First-principles data

DFT-r2SCAN gives TaTiN2 [Cmc2_1] (on the lattice of TaWN2) a mean distance to the nearest neighbour of 2.194 Å and a mean distance from the Ti site to its 6 nearest neighbours of 2.208 Å.
DFT-r2SCAN predicts that ordered In0.5Al0.5N [R3m] (+1.6% biaxial strain in the (10-10) plane, other dimensions held) has a mean distance to the nearest neighbour of 1.966 Å, a shortest distance from N to its first shell of neighbours of 1.876 Å and a longest distance from N to its first shell of neighbours of 2.214 Å.
DFT-r2SCAN predicts that CsIBr6 [R-3m] (on the lattice of CsICl6) has a mean distance to the nearest neighbour of 2.783 Å and a mean distance from the Br site to its first shell of neighbours of 2.664 Å.
DFT-r2SCAN predicts that Ti4Mn [I4/m] (on the lattice of Ti4Mo) has a mean distance to the nearest neighbour of 2.605 Å and a mean distance from the Mn site to its 8 nearest neighbours of 2.605 Å.
r2SCAN+D3(BJ) gives WMo2S5Te [P3m1] (+1% biaxial strain in the (0001) plane, other dimensions held) a mean distance to the nearest neighbour of 2.448 Å, a shortest distance from Mo to its first shell of neighbours of 2.401 Å and a longest distance from Mo to its first shell of neighbours of 2.696 Å.
DFT-r2SCAN gives V5Zn [Cmmm] (on the lattice of V5Au) a mean distance to the nearest neighbour of 2.511 Å and a mean distance from the Zn site to its 14 nearest neighbours of 2.822 Å.
DFT-r2SCAN predicts that ordered Ga2.5Al0.5NP2 [P3m1] (+1.6% biaxial strain in the (11-20) plane, other dimensions held) has a mean distance to the nearest neighbour of 2.180 Å, a shortest distance from P to its first shell of neighbours of 2.307 Å and a longest distance from P to its first shell of neighbours of 2.395 Å.
DFT-r2SCAN predicts that Nb2AlC [R3m] (on the lattice of Nb2GaC) has a mean distance to the nearest neighbour of 2.341 Å and a mean distance from the Al site to its 13 nearest neighbours of 3.013 Å.
DFT-r2SCAN gives TaPt [P4/nmm] (+3% biaxial strain in the (100) plane, other dimensions held) a mean distance to the nearest neighbour of 2.725 Å, a shortest distance from Ta to its first shell of neighbours of 2.725 Å and a longest distance from Ta to its first shell of neighbours of 3.446 Å.
DFT-HSE06 predicts that chalcopyrite AgGaTe2 (+3.6% shear strain between [100] and [001]) has a mean distance to the nearest neighbour of 2.677 Å, a shortest distance from Ag to its first shell of neighbours of 2.797 Å and a longest distance from Ag to its first shell of neighbours of 2.804 Å.
DFT-r2SCAN gives Ir2NiAu2 [R-3m] (on the lattice of Ir2Cu2Ni) a mean distance to the nearest neighbour of 2.512 Å and a mean distance from the Au site to its 12 nearest neighbours of 2.622 Å.
DFT-HSE06 gives ordered Ba0.75Sr0.25C2 [C2] (+3.6% shear strain between [100] and [010]) a mean distance to the nearest neighbour of 1.795 Å, a shortest distance from C to its first shell of neighbours of 1.249 Å and a longest distance from C to its first shell of neighbours of 1.252 Å.
DFT-PBEsol gives ZrGeO4 [C2221] (on the lattice of TiGeO4) a mean distance to the nearest neighbour of 1.778 Å and a mean distance from the Zr site to its 4 nearest neighbours of 1.948 Å.
r2SCAN+D3(BJ) predicts that SnSiSSe3 [P3m1] (on the lattice of SnGeSSe3) has a mean distance to the nearest neighbour of 2.568 Å and a mean distance from the Si site to its 6 nearest neighbours of 2.528 Å.
DFT-HSE06 gives Ga4Al3PAs6 [R3m] (+3% uniaxial strain along [0001], other dimensions held) a mean distance to the nearest neighbour of 2.459 Å, a shortest distance from Ga to its first shell of neighbours of 2.422 Å and a longest distance from Ga to its first shell of neighbours of 2.514 Å.
DFT-r2SCAN gives Mg2CdZn3Se6 [P3m1] (on the lattice of Mg2CdZn3S6) a mean distance to the nearest neighbour of 2.391 Å and a mean distance from the Se site to its 4 nearest neighbours of 2.412 Å.
DFT-r2SCAN predicts that CoNiGeSi [Pmc2_1] (on the lattice of PdNiGeSi) has a mean distance to the nearest neighbour of 2.357 Å and a mean distance from the Co site to its 10 nearest neighbours of 2.603 Å.
DFT-HSE06 gives rhombohedral GeTe (+0.75% shear strain between [0001] and [1-100]) a mean distance to the nearest neighbour of 2.808 Å, a shortest distance from Ge to its first shell of neighbours of 2.808 Å and a longest distance from Ge to its first shell of neighbours of 3.289 Å.
DFT-PBEsol gives ZrPtAg [I4mm] (on the lattice of TiPtAg) a mean distance to the nearest neighbour of 2.719 Å and a mean distance from the Zr site to its 14 nearest neighbours of 2.929 Å.
DFT-HSE06 gives Sr2Ca2Cd2P2BiSb [Cm] (on the lattice of Sr2Ca2Mg2P2BiSb) a mean distance to the nearest neighbour of 2.833 Å and a mean distance from the Cd site to its 4 nearest neighbours of 2.814 Å.
HSE06+D3 gives LaFClI [R3m] (+1.5% biaxial strain in the (0001) plane, other dimensions held) a mean distance to the nearest neighbour of 2.818 Å, a shortest distance from Cl to its first shell of neighbours of 2.980 Å and a longest distance from Cl to its first shell of neighbours of 2.987 Å.
DFT-PBEsol gives KLi2As [R-3m] (on the lattice of KLi2P) a mean distance to the nearest neighbour of 2.654 Å and a mean distance from the As site to its 6 nearest neighbours of 2.502 Å.
DFT-r2SCAN predicts that W2Si [P-3m1] (on the lattice of W2Al) has a mean distance to the nearest neighbour of 2.714 Å and a mean distance from the Si site to its 14 nearest neighbours of 2.902 Å.
DFT-r2SCAN predicts that Ba3FeBi2O9 [P-3m1] (+2.25% shear strain between [11-20] and [1-100]) has a mean distance to the nearest neighbour of 2.243 Å, a shortest distance from Fe to its first shell of neighbours of 1.991 Å and a longest distance from Fe to its first shell of neighbours of 2.041 Å.